Compound; Symmetry; Theory; Remark; Result
Rh3ZnGa2; P-3m1; r2SCAN; -; "CIE L* 75; CIELAB a* -1; colour coordinate b* 1; C* (CIELAB color) 1"
trigonal Mn8CaS16; P-3m1, no. 164; r²SCAN+rVV10; -; "avg. Bader vol. (Ca) 14.0 Å3; avg. Bader vol. (Mn) 9.1 Å3; avg. Bader vol. (S) 24.6 Å3"
orthorhombic Pd2Lu7Te2; Imm2, no. 44; r2SCAN; -; "unscreened plasma frequency 2.13 eV; Fermi-surface rms average of vF 2.35 ×10⁵ m/s; ρ0λ product 29.1 ×10⁻¹⁶ Ω m²; minimum plasma frequency 0.88 eV; maximum plasma energy ħω_p 3.41 eV; resistivity–mean free path product along the best axis 11.9 ×10⁻¹⁶ Ω m²"
defect chalcopyrite CdIn2Se4; I-4; r²SCAN+rVV10; -; compression modulus 34 GPa
rhombohedral In2RhRuLa6; R-3, no. 148; r2SCAN; -; "width of the photon-energy range with hyperbolic dispersion 0.00 eV; average imaginary part of the interband relative permittivity (800–2500 nm) 42"
trigonal NiKIO6; P312, no. 149; r²SCAN with spin–orbit coupling; -; "valence-band spin splitting Δv 60 meV; conduction-electron spin splitting 9 meV"
Ti4TaIn3; I4/mmm; r2SCAN; -; enthalpy of formation -0.20 eV atom⁻¹
orthorhombic Pd6NiMo2; Fmmm, no. 69; r2SCAN; -; "net magnetization 0.11 T; Fermi-level spin polarization -21 %"
triclinic C19H11BrN2O3; P-1, no. 2; r²SCAN+rVV10; -; "H–N nearest-neighbor distance 1.02 Å; C–H nearest-neighbor distance 1.08 Å; C–N nearest-neighbor distance 1.16 Å; C–O nearest-neighbor distance 1.22 Å; shortest C–C distance 1.36 Å; C–Br nearest-neighbor distance 1.91 Å"
tetragonal Pt12Hf3Sc; P4/mmm, no. 123; r2SCAN; -; V/N 16.0 Å3/atom
Ba2AgAu7; P-4m2; r2SCAN; -; resistivity–mean free path product along the worst axis 46.9 ×10⁻¹⁶ Ω m²
tetragonal RaB2C2; I4/mcm, no. 140; r2SCAN; -; V/N 14.0 Å3/atom
monoclinic VTi2Sr3O9; C2/m, no. 12; r²SCAN+U; -; "Bader partial charge averaged over Sr sites 1.63 e; Bader partial charge averaged over Ti sites 2.37 e; Bader partial charge averaged over V sites 2.23 e; Bader partial charge averaged over O sites -1.32 e"
rhombohedral GaZnAu2Sc4; R-3m, no. 166; r2SCAN; -; "Sc–Au nearest-neighbor distance 2.83 Å; Sc–Ga nearest-neighbor distance 2.91 Å; Sc–Zn nearest-neighbor distance 2.92 Å"
orthorhombic Ga3Ca3Si2; Cmcm, no. 63; r2SCAN; metallic, and in good metals electrons carry most of the heat; "B/G 1.41; longitudinal wave speed cL 5.45 km s⁻¹; transverse speed of sound 3.29 km s⁻¹; Debye-averaged speed of sound 3.64 km s⁻¹; Debye temperature (ΘD) 383 K; minimum lattice contribution to the thermal conductivity 0.84 W m⁻¹ K⁻¹"
monoclinic GaRhLa3; C2/m, no. 12; r2SCAN; -; site-projected magnetic moment of Rh 0.04 μB
triclinic C6H6I2N2O; P-1, no. 2; r²SCAN+rVV10; -; "C11 15.6 GPa; C12 9.3 GPa; C13 8.9 GPa; C22 16.4 GPa; C23 16.7 GPa; C33 62.1 GPa"
monoclinic Sn3Au2; C2/m, no. 12; r2SCAN; -; calculated band-gap energy 0.00 eV
tetragonal Tl4RbF5; I4/m, no. 87; r2SCAN; -; calculated Eg^dir (with SOC) 2.92 eV
monoclinic ScMnBi2O6; C2/c, no. 15; r²SCAN+U; -; Curie–Weiss θ 5.2 K
monoclinic HfYLa2N4; P2/m, no. 10; r2SCAN; -; "lanthanum 5d density of states at the Fermi energy per eV per lanthanum atom 0.34; lanthanum 4f density of states at the Fermi energy per eV per lanthanum atom 0.053; yttrium 4d density of states at the Fermi energy per eV per yttrium atom 0.15; hafnium 5d density of states at the Fermi energy per eV per hafnium atom 0.19; nitrogen 2p density of states at the Fermi energy per eV per nitrogen atom 0.059"
Mn2Bi3; R-3c; r2SCAN; -; N(EF) 0.52 per eV per atom
tetragonal Ta2LaLi2O7; I4/mmm, no. 139; r2SCAN; -; "Bader partial charge averaged over Li sites 0.91 e; Bader partial charge averaged over La sites 2.13 e; Bader partial charge averaged over Ta sites 2.83 e; Bader partial charge averaged over O sites -1.37 e"
orthorhombic Cd2HgS3; Cmc21, no. 36; r²SCAN+rVV10; -; "B/G 4.18; longitudinal wave speed cL 3.79 km s⁻¹; transverse speed of sound 1.62 km s⁻¹; Debye-averaged speed of sound 1.83 km s⁻¹; Debye temperature (ΘD) 185 K; minimum lattice contribution to the thermal conductivity 0.45 W m⁻¹ K⁻¹"
tetragonal perovskite VZnBi2O6; -; r²SCAN+U shifted to the HSE06 gap; -; "calculated absorption edge offset above Eg 0.94 eV; direct absorption edge (α = 10 μm⁻¹) 3.90 eV; direct absorption coefficient at 589 nm 0.00 per μm; limiting efficiency of a 0.5-micrometre-thick solar cell based on the direct absorption spectrum 2.1 %"
tetragonal Rh3HfLa2As4; P-4m2, no. 115; r2SCAN; -; resistivity–mean free path product along the worst axis 222 ×10⁻¹⁶ Ω m²
monoclinic V3SI3Br4; Cm, no. 8; r²SCAN+U+rVV10; -; net magnetic moment μ 0.55 Bohr magnetons per atom
MoNiB; Pnma; r2SCAN; -; "Mo 4d orbital occupancy per atom 5.2; molybdenum 4d band centre (filled states only, Fermi level at zero) -3.52 eV; Ni 3d orbital occupancy per atom 8.7; nickel 3d band centre (filled states only, Fermi level at zero) -2.94 eV; B 2p orbital occupancy per atom 2.7; boron 2p band centre (filled states only, Fermi level at zero) -4.47 eV"
rhombohedral ZnAu3Ba8; R-3m, no. 166; r²SCAN+rVV10; -; Fermi-level density of states g(EF) in the presence of SOC 1.20 per eV per atom
monoclinic ZrThF8; P21/c, no. 14; r²SCAN shifted to the HSE06 gap; -; "direct absorption edge (α = 1 μm⁻¹) 8.45 eV; calculated absorption edge offset above Eg 0.20 eV; direct absorption edge (α = 10 μm⁻¹) 8.86 eV; direct absorption coefficient at 589 nm 0.00 per μm; limiting efficiency of a 0.5-micrometre-thick solar cell based on the direct absorption spectrum 0.0 %"
orthorhombic MoIn2BiO8; Cmmm, no. 65; r2SCAN; -; "real permittivity ε′ at 633 nm 5.1; imaginary part of the dielectric function at 633 nm 1.5"
monoclinic Rh2Mg3Y4; P2/m, no. 10; r2SCAN; -; "C11 75.0 GPa; C12 38.6 GPa; C13 38.3 GPa; C22 80.9 GPa; C23 41.9 GPa; C33 69.9 GPa"